According to HSE06, Mg on the Cd site in CdP2 (Pna2_1) (1 out of 8) has a lattice constant a of 9.926 Å, a lattice constant b of 5.434 Å, a lattice constant c of 5.209 Å, a mean distance from the doped site to its 4 nearest neighbours of 2.571 Å and a change in volume per atom of -0.213 %. According to PBEsol, Ni on the Ga site in zinc-blende GaN (1 out of 16) has a net spin moment of the cell of 3 μB and a largest spin moment on one atom of 1.586 μB.